Computed values

Formula & Case & Method & Remark & Shortest bond from adsorbate Cl to surface Re [Å] \\
\hline
BCl$_3$ on clean Re(0001) & intact molecule, surface coverage 0.95 nm^-2 & rev-vdW-DF2 & at best metastable, as a reacted form is lower in r2SCAN+rVV10 & 2.55 \\